According to PW91, AuBi2 [Fm-3m] (remark: doubtful) has a N(E) within ~0.2 eV of E$_{F}$ of 0.268 states/eV per atom.
According to DFT-HSE06, ordered W$_{0.5}$Mo$_{0.5}$Se$_{1.5}$Te$_{0.5}$ [C2/m] has a calculated smallest direct gap of 1.549 eV.